First-principles data

orthorhombic Nb12Sn3Te in #47
functional: DFT-r2SCAN
Nb 4d partial density of states at the Fermi level per eV per Nb atom: 1.21
Sn 5s partial density of states at the Fermi level per eV per Sn atom: 0.028
Sn 5p partial density of states at the Fermi level per eV per Sn atom: 0.24
Te 5s partial density of states at the Fermi level per eV per Te atom: 0.019
Te 5p partial density of states at the Fermi level per eV per Te atom: 0.080

hexagonal Tm6CoBi2 in #189
functional: r2SCAN+rVV10
Tm 5d partial density of states at the Fermi level per eV per Tm atom: 0.56
Co 3d partial density of states at the Fermi level per eV per Co atom: 0.24
Bi 6s partial density of states at the Fermi level per eV per Bi atom: 0.008
Bi 6p partial density of states at the Fermi level per eV per Bi atom: 0.073

orthorhombic Ba2Ag3In2 in #63
functional: DFT-r2SCAN
Ba 5d partial density of states at the Fermi level per eV per Ba atom: 0.70
Ag 4d partial density of states at the Fermi level per eV per Ag atom: 0.036
In 5s partial density of states at the Fermi level per eV per In atom: 0.055
In 5p partial density of states at the Fermi level per eV per In atom: 0.54

KEuSiS4 in P21/m
functional: DFT-r2SCAN
Eu 5d partial density of states at the Fermi level per eV per Eu atom: 0.068
Eu 4f partial density of states at the Fermi level per eV per Eu atom: 2.79
Si 3p partial density of states at the Fermi level per eV per Si atom: 0.008
S 3p partial density of states at the Fermi level per eV per S atom: 0.37

tetragonal LaIrCuGa2 in #129
functional: DFT-r2SCAN
La 5d partial density of states at the Fermi level per eV per La atom: 0.69
La 4f partial density of states at the Fermi level per eV per La atom: 0.087
Ir 5d partial density of states at the Fermi level per eV per Ir atom: 0.26
Cu 3d partial density of states at the Fermi level per eV per Cu atom: 0.13
Ga 4s partial density of states at the Fermi level per eV per Ga atom: 0.054
Ga 4p partial density of states at the Fermi level per eV per Ga atom: 0.48

rhombohedral Cs3U3SnS8 in #166
functional: r2SCAN+rVV10
U 6d partial density of states at the Fermi level per eV per U atom: 0.16
U 5f partial density of states at the Fermi level per eV per U atom: 1.00
Sn 5s partial density of states at the Fermi level per eV per Sn atom: 0.002
Sn 5p partial density of states at the Fermi level per eV per Sn atom: 0.002
S 3p partial density of states at the Fermi level per eV per S atom: 0.044

orthorhombic Ba6Bi6O17 in #71
functional: DFT-r2SCAN
Ba 5d partial density of states at the Fermi level per eV per Ba atom: 0.012
Bi 6s partial density of states at the Fermi level per eV per Bi atom: 0.13
Bi 6p partial density of states at the Fermi level per eV per Bi atom: 0.059
O 2p partial density of states at the Fermi level per eV per O atom: 0.10

tetragonal YMg2Ga9 in #123
functional: DFT-r2SCAN
Y 4d partial density of states at the Fermi level per eV per Y atom: 0.58
Ga 4s partial density of states at the Fermi level per eV per Ga atom: 0.11
Ga 4p partial density of states at the Fermi level per eV per Ga atom: 0.28

orthorhombic VMnAlB2 in #38
functional: DFT-r2SCAN
V 3d partial density of states at the Fermi level per eV per V atom: 1.30
Mn 3d partial density of states at the Fermi level per eV per Mn atom: 0.78
Al 3p partial density of states at the Fermi level per eV per Al atom: 0.11
B 2p partial density of states at the Fermi level per eV per B atom: 0.098

trigonal Bi2SbTe3 in #164
functional: r2SCAN+rVV10
Bi 6s partial density of states at the Fermi level per eV per Bi atom: 0.00
Bi 6p partial density of states at the Fermi level per eV per Bi atom: 0.023
Sb 5s partial density of states at the Fermi level per eV per Sb atom: 0.003
Sb 5p partial density of states at the Fermi level per eV per Sb atom: 0.021
Te 5s partial density of states at the Fermi level per eV per Te atom: 0.003
Te 5p partial density of states at the Fermi level per eV per Te atom: 0.004

cubic Ir7Zn in #225
functional: DFT-r2SCAN
Ir 5d partial density of states at the Fermi level per eV per Ir atom: 0.80
Zn 3d partial density of states at the Fermi level per eV per Zn atom: 0.018

Y3Ni8Ag in R3m
functional: DFT-r2SCAN
Y 4d partial density of states at the Fermi level per eV per Y atom: 0.34
Ni 3d partial density of states at the Fermi level per eV per Ni atom: 0.71
Ag 4d partial density of states at the Fermi level per eV per Ag atom: 0.032